Computed values

Formula & Functional & V$_{T}$ [V] & log10 of the gate leakage J$_{leak}$ [A/cm²] & Channel charge per unit area [10¹²/cm²] & Effective work function [eV] & Interface separation work (W$_{sep}$) [J/m²] \\
\hline
TiN on 1.4 nm HfO2 and 1 nm SiO2, oxygen plane with 2 N & LDA & 0.0198 & -2.76 & 8.98 & 4.24 & 6.32 \\